NbSiC2 [P63mc], (10-10) surface, 5.5 Å film | LDA | electron affinity χ 5.17 eV
HfZr3Se8 [P-3m1], sheet, 1 layer | PBE+D3(BJ) | electron affinity χ 5.13 eV
BN [P-6m2], sheet, 3 layers | rVV10 | electron affinity χ 1.41 eV; vs lab value: BN (cubic, F-43m): electron affinity = -0.3 eV
SnHfO₃ [No. 148], free-standing 2D crystal, 2 layers | rev-vdW-DF2 | electron affinity χ 2.62 eV
(010)-oriented HgP₄ surface [No. 14], 15.6 Å film | PBE0@PBE | electron affinity χ 3.86 eV
Mg2Ge, (111) film, about 11 Å thick | PBE | electron affinity χ 2.79 eV
(112̄0)-oriented TiSi₃C₄ surface [No. 156], 6.3 Å film | AM05 | electron affinity χ 3.65 eV
(110)-oriented SnPbS₂ surface [No. 123], 5.9 Å film | vdW-DF-cx | electron affinity χ 3.02 eV
YSc₂N₃, film, in (110) orientation,, about 9 Å thick ({100} on the underlying cubic axes) | r²SCAN0 | electron affinity χ 2.21 eV
(100)-oriented ordered Ge₀.₂₅Si₀.₇₅ surface [No. 31], 5.9 Å film, hydrogen-capped | SCAN | electron affinity χ 2.90 eV
(010)-oriented ordered Hf₀.₅Ti₀.₅Se₂ surface [No. 11], 7.7 Å film | r2SCAN | electron affinity χ 5.24 eV
(112̄0)-oriented ordered GaP₀.₆As₀.₄ surface [No. 160], 4.0 Å film | LDA | electron affinity χ 3.87 eV
(112̄0)-oriented ordered AlP₀.₅As₀.₅ surface [No. 160], 17.7 Å film | PBE+D3 | electron affinity χ 4.39 eV
(100)-oriented orthorhombic bismuth selenide surface, 5.8 Å film | PBE | electron affinity χ 4.49 eV
β-Si3N4 [P63/m], (0001) surface, 7.3 Å film | LDA | electron affinity χ 4.36 eV; vs lab value: Si3N4 (amorphous): electron affinity = 2 eV
InGa2Se2S [Cm], sheet, 1 layer | PBE+D3(BJ) | electron affinity χ 4.00 eV